Calculated properties

With r²SCAN+rVV10, we obtain for Ba2ZnP2 (Ibam) a lattice thermal conductivity along a at 300 K by the Boltzmann equation in r2SCAN of 2.20 W/(m K), a lattice thermal conductivity along b at 300 K by the Boltzmann equation in r2SCAN of 1.73 W/(m K), a lattice thermal conductivity along c at 300 K by the Boltzmann equation in r2SCAN of 2.64 W/(m K), a free path beyond which half of the heat is carried at 300 K by the Boltzmann equation in r2SCAN of 37.0 nm, a mean lattice thermal conductivity with one isotope of each element at 300 K by the Boltzmann equation in r2SCAN of 2.20 W/(m K) and a share of the heat-carrying phonons' scattering that is by four-phonon collisions at 300 K by the Boltzmann equation in r2SCAN of 5.6 %.
Calculations on PtSbSi (Pbca, no. 61) with r²SCAN+rVV10 yield a lattice thermal conductivity along a at 300 K by the Boltzmann equation in r2SCAN of 21.21 W/(m K), a lattice thermal conductivity along b at 300 K by the Boltzmann equation in r2SCAN of 16.05 W/(m K), a lattice thermal conductivity along c at 300 K by the Boltzmann equation in r2SCAN of 12.53 W/(m K), a free path beyond which half of the heat is carried at 300 K by the Boltzmann equation in r2SCAN of 125.3 nm, a mean lattice thermal conductivity with one isotope of each element at 300 K by the Boltzmann equation in r2SCAN of 16.81 W/(m K) and a share of the heat-carrying phonons' scattering that is by four-phonon collisions at 300 K by the Boltzmann equation in r2SCAN of 3.1 %.